We ran HSE06 + spin-orbit coupling on conduction electrons in In2AlSb3 (space group #119) and found that its peak thermoelectric power factor per relaxation time at 300 K is 12 ×10¹⁰ W/(m K² s), its peak thermoelectric power factor per relaxation time at 600 K is 32 ×10¹⁰ W/(m K² s) and its peak thermoelectric power factor per relaxation time at 900 K is 60 ×10¹⁰ W/(m K² s).

When Na3Tl3GeI8 (space group #166) is calculated with r2SCAN+rVV10, the mean on-site force constant Φii of Na is 24 N/m, the mean on-site force constant Φii of Tl is 25 N/m, the mean on-site force constant Φii of Ge is 42 N/m and the mean on-site force constant Φii of I is 33 N/m.